Computed values

Formula  System  Method  Remark  Transition level above valence band of amorphous In2O3 (+4/+3) [eV]
Fe on In's site near the interface of amorphous HfO2 on amorphous In2O3  3.0 Å into the amorphous In2O3 from interface 1  TASK  one site in one model; one charge is only metastable; the glass itself may hold the carrier; includes a wider rearrangement of the stack; involves a charge at which the stack's own anions bond to each other  -0.99